Calculated properties

| Compound | Space group | Case | Theory | Remark | Result |
|---|---|---|---|---|---|
| ScNbO4 (scandium niobate) | C2/m, no. 12 | (1 1 0) slab, 11.1 Å thick | MACE-MPA-0 (machine-learned potential) | - | surface energy per unit area 0.66 J/m^2 |
| MgLaRhGe2(1 0 0) surface | I-4m2, no. 119 | 6.2 Å thick | r2SCAN+SOC | doubtful: it includes the strain energy of another functional's geometry | surface energy per unit area 1.42 J/m^2 |
| ordered Hf0.5Ti0.5WO4 | Cmm2, no. 35 | - | r²SCAN | - | a 6.822 Å; cell length b 6.852 Å; length of lattice vector c 5.860 Å |
| La3Co3Sb | P63/m, no. 176 | Ge substituting for Sb, 1-in-4 replacement | r²SCAN | doubtful: the cells may differ in a second way, such as a distortion that only some of them made, so their differences needn't come from the stated change | D(E) averaged from about 0.4 eV below to about 0.4 eV above E_F 0.817 states/eV per atom; spin polarization P close to the Fermi level -32.04 %; total spin moment per cell 11.17 Bohr magnetons; largest local spin magnetic moment μ_spin 1.688 Bohr magnetons |